Within B3LYP-D4/C-PCM, the first intermediate in the aqueous cleavage of the Ge-O bond of GeF3-OSi(OH)3 (a cluster model of a silicate of Ge) by OH⁻ (3 further explicit waters, etchant at 1 mol/L, associative path; at this point: adduct) is found to have a Ge–O_LG distance (LG: leaving group) of 1.750 Å.
Within DD-r2SCAN, Ir on Ga's site in zinc-blende GaP (F-43m) (net spin 0 μB at charge 0 and 1 μB at charge -1, in a metastable form at charge -1) (remark: the spin is unsure; a lower electronic state was found; such values missed their lab check) is found to have a full width at half maximum of the emission band at 0 K for electron capture at charge 0 of 0.11 eV and a free-to-bound emission linewidth at 0 K (hole capture in charge state -1) of 0.14 eV.
Within r2SCAN+rVV10, an O monomer on Re(0001) (remark: not checked against measurements) is found to have an adsorption energy referenced to the isolated gas-phase atom (negative if bound) of -6.749 eV.
rock salt AlN with In on 12.5% of the cation sites and Gd on 12.5% of the cation sites (stress-free, one quasi-random Al36In6Gd6N48 cell) was studied in DFT-r2SCAN (remark: not checked against measurements), where its unit-cell dimension a equals 4.309 Å.
An O atom (neighbours Ga at 1.82 Å (which has 4 O), Ga at 1.91 Å (5 O), In at 2.12 Å (6 O)) in amorphous ternary oxide containing indium and gallium in a mole ratio of 1 to 2 (defect-free, quenched sample 6, 1 eV broadening, energy scale calibrated to ZnO's measured peak) was studied in r2SCAN with half a core hole (remark: not checked against measurements; a learned potential made the glass), where its absolute height of the 1st of 3 peaks in the oxygen K-edge absorption spectrum equals 0.78 Mb, its O K-edge XAS intensity at the top of peak 2 of 3 (as a cross section) equals 1.14 Mb and its O K-edge XANES peak cross-section (peak 3 of 3) equals 0.91 Mb.
Within r2SCAN+rVV10, the etch step (*Si)GeH2(OH) + H(g) → *Si• + GeH3(OH)(g) (H• breaking the last Ge-Si back bond, from the Ge side) on slab of Si(111) whose top-layer atoms are each capped with one H (1.15 nm² cell) (remark: this method missed its lab check on barriers; a lower path may exist; for an etchant aimed at that atom, though a free one may go elsewhere; semilocal DFT tends to lower or remove radicals' barriers) is found to have an activation energy from the adsorbed state of 0.06 eV, a saddle-point energy relative to the separated-reactant asymptote of -0.04 eV, a reverse barrier height measured from the adsorbed product state of 1.02 eV and a max(E_later − E_earlier) over all pairs of states on the reaction pathway, desorption included of 0.26 eV.
Within RPBE//r2SCAN+rVV10, the reaction O-H* + O-Al(OiPr)2* → (O)2Al(OiPr)* + iPrOH (later ligand exchange; following O-H* + Al(OiPr)3 → O-Al(OiPr)2* + iPrOH; the grafted Al is bonded to one O and one OH of the surface) on amorphous SiO2 with 4.1 × 10¹⁴ OH groups/cm² (1.45 nm² cell) (remark: not checked against measurements; one patch of a glass that a learned potential made) is found to have an energy of the separated products relative to the initial state of 1.10 eV, a reaction energy, separated-product limit, at the best site found of 0.91 eV, a surface reaction energy before desorption of the gaseous product of -0.19 eV and a desorption energy of the gas-phase product of 1.29 eV.
heavily yttrium-doped InP (F-43m, 1.2×10²¹ dopant atoms/cm³ on 6.25% of the indium sites) (periodic array of neutral dopants, at the undoped r2SCAN+rVV10 lattice, no spin-orbit coupling) was studied in HSE06 on r2SCAN geometries (remark: not checked against measurements), where its electron–dopant scattering potential (rms matrix element × cell volume) for states 1.07 Å⁻¹ apart and 0.81 eV from the band edge equals 81 eV Å³.
The (Nb_Hf–V_O) defect complex in m-HfO2 (charge -2, spin 1/2, on the O site with 4 Hf at a mean 2.20 Å, about C1 symmetry, nucleus: Nb with 6 O at 2.08 to 2.36 Å, part of the defect and with the most spin) was studied in DD-PBE0 on HSE06 geometries (remark: transition-metal guests' couplings missed their lab check; the orbital term is left out, and may be large), where its anisotropic hyperfine constant b of ⁹³Nb (A∥ = a + 2b) equals -70.7 MHz.
Within HSE06 on r2SCAN+rVV10 geometries, Y/Ta co-doped tetragonal Hf0.5Zr0.5O2 (P42/nmc) with 6.25% Y and 6.25% Ta on the cation sites (clamped to the polar phase's (001) plane at -2% biaxial strain, in its own lowest orientation, one quasi-random Hf14Zr14Y2Ta2O64 cell) (remark: the same calculation in r2SCAN+rVV10 missed its lab check) is found to have an energy difference from the polar Pca2_1 film, E − E_film(Pca2_1) of 24.6 meV per formula unit.
the reaction AlH2(iPr-amd)* → AlH2* + iPr-amd* on Al-terminated NiAl(100) (iPr-amd: N,N'-diisopropylacetamidinate) was studied in RPBE//rev-vdW-DF2 (remark: the barrier may be far too high, as the path may not begin at the reactant's lowest pose), where its reaction barrier measured from the adsorbed reactant equals 0.31 eV and its energy of the activated complex relative to the reactant in the gas phase equals -0.52 eV.
The (Li_Ga–H_i) defect complex in wurtzite GaN (P63mc, no. 186) (in its lowest form at each charge) was studied in DFT-HSE06 (remark: not checked against measurements), where its P_min (q = 0), lowest principal value of the elastic dipole tensor Pij (P > 0 for expansion) equals 4.1 eV, its middle principal value of the elastic dipole tensor Pij at q = 0 (positive = expands the crystal) equals 6.8 eV and its maximum eigenvalue of the elastic dipole tensor Pij for q = 0 (positive = expansive) equals 7.6 eV.